With r2SCAN ΔSCF on r2SCAN+rVV10 geometries, we obtain for a surface O atom (bonded to Si, and to In of the adsorbate; accepting an H bond from O; level with the adsorbate-free surface's top heavy atom) beside the adsorbed product of the step O-H* + InMe3 → O-InMe2* + CH4 on hydroxylated α-quartz SiO₂(0001) (9.7 geminal OH/nm²) (coverage = 0.70/nm2) (remark: its lab check passed, but had no case like this; the product may have lower forms) an O 1s binding energy (referenced to the vacuum level of the adsorbate-free surface, calibrated to one measured line) of 536.29 eV, an O 1s relative binding energy (substrate line set to zero) of -1.71 eV, an O 1s core-level shift excluding final-state screening, relative to the same line of the substrate of -1.21 eV and an O 1s core-level shift from the substrate line (final-state part only) of -0.50 eV.